{"compound": "adsorbed BF on Mo(111)", "method": "rev-vdW-DF2", "shortest bond from adsorbate B to surface Mo [Å]": 2.13, "B-F bond length within the adsorbate [Å]": 1.35}
{"compound": "Si", "system": "vanadium at an interstitial site, total magnetic moment 3 μB for q = +2 and 4 μB for q = +1", "method": "r²SCAN", "remark": "this level is far from its measurements; this method missed its lab check", "transition level above valence band (+2/+1) [eV]": 0.20, "transition level below conduction band (+2/+1) [eV]": 0.57}
{"compound": "Ta–O bond-breaking reaction of the Ta2O5 model cluster TaO(OH)2-OTaO(OH)2 with HO2⁻ (O–O bond retained) in water", "system": "3 additional explicit water molecules, 1 M etchant, pathway in which the metal first binds the incoming group", "method": "ωB97M-V/SMD//B3LYP-D4", "remark": "this method missed its lab check; the change with temperature is unreliable; rough, as its top isn't a saddle; the metal has fewer neighbors than in many solids, so may react far more easily than its film; the metal may hold too few waters; ωB97M-V's barriers on metals are below measured ones; forms with a further bridge, which can be much lower, were left out", "Gibbs energy barrier at 80 °C (largest rise from the reactants or any minimum reached first, even off the path) [kJ/mol]": 64.5, "log10 of the Eyring rate per bond in s⁻¹ (80 °C, 1 mol/L of etchant)": 3.3}
{"compound": "β-Si3N4(0001) with 6.0 NH2 and 6.0 NH per nm²", "system": "band of the Si-N stretch of NH bonded to Hf and Si (mixed with the motion of the slab's own bonds; one mode per cell) at the reacting site after the step N-H* + Hf(MeCp)2Me(OMe) → N-Hf(MeCp)2(OMe)* + CH4, 1.5 nm² cell", "method": "PBEsol", "remark": "not checked against measurements; the product may have lower forms; rough, from few k-points", "infrared intensity (per cell, summed over both in-plane directions) [km/mol]": 120}
{"compound": "adsorbed CH3 on Ru(10-15)", "method": "optB88-vdW//rev-vdW-DF2", "remark": "the same calculation in rev-vdW-DF2 missed its lab check", "adsorption energy (negative if bound) [eV]": -2.55, "formation energy (against CH4(g) and H2(g)) [eV]": -0.14}
{"compound": "gaseous TiCp(OiPr)3", "method": "PBE0-D3(BJ)", "shortest Ti-C distance (centre to ligand) [Å]": 2.378, "longest Ti-C distance (centre to ligand) [Å]": 2.391, "shortest Ti-O distance (centre to ligand) [Å]": 1.797, "longest Ti-O distance (centre to ligand) [Å]": 1.829, "intrinsic atomic orbital charge on the central Ti [e]": 1.43, "Bader charge on the central Ti [e]": 2.19}
{"compound": "La5PPb3", "space_group": "P6_3/mcm", "system": "r2SCAN lattice parameters and atomic positions", "method": "LAK", "remark": "its Fermi surface is small, so slight doping could change this greatly", "ballistic conductance per area (across the (0001) plane) [×10¹⁵ S/m²]": 0.0307, "ballistic conductance per area (across the (10-10) plane) [×10¹⁵ S/m²]": 0.0282, "ballistic conductance per area (across the (11-20) plane) [×10¹⁵ S/m²]": 0.0285, "ballistic conductance per area (across the (10-11) plane) [×10¹⁵ S/m²]": 0.0305}
{"compound": "hydroxylated monoclinic HfO2(-111), with 2.3 terminal OH and 2.3 bridging OH per nm²", "system": "Cl atom (bonded to Si, and to Hf of the surface; Cl-Si 2.26 Å, Cl-surface Hf 2.70 Å) of intact adsorbed SiCl4, coverage 0.76 per nm²", "method": "HSE06 ΔSCF on r2SCAN+rVV10 geometries", "remark": "its lab check passed, but had no case like this; at best metastable, as a reacted form is lower", "core-level Cl 2p3/2 binding energy (from the vacuum level of the adsorbate-free surface, calibrated to one measured line) [eV]": 204.16}